Simulation summary

NiAs-type IrSn was studied in DFT-LDA, where its DOS near E$_{F}$ (about ±0.2 eV) equals 0.400 states/eV per atom and its average v$_{F}$ equals 7.628 10⁵ m/s.

c-Hf$_{3}$N$_{4}$ was studied in hybrid DFT (HSE06), where its m$_{e}$* equals 0.37 mₑ.